Computed values

1. Si(100)-(2×1):F with one F per dimer Si atom, one impact of a neutral 15 eV Ar atom, incident along the normal, aimed at a point 0.1 Å from the highest atom, which is F, on a line that passes 0.11 Å from F 1.5 Å above the top and 0.60 Å from Si at the top, slab at 0 K, depths below the host's highest atom, negative above it: r2SCAN molecular dynamics (remark: the total energy wasn't well conserved; one trajectory, not a mean) net potential-energy increase ΔEp after 111.6 fs 9.44 eV, net potential-energy increase ΔEp after 153.6 fs 10.43 eV, net potential-energy increase ΔEp after 237.6 fs 8.42 eV, net potential-energy increase ΔEp after 279.6 fs 8.80 eV, net potential-energy increase ΔEp after 321.6 fs 8.34 eV, net potential-energy increase ΔEp after 399.6 fs 7.62 eV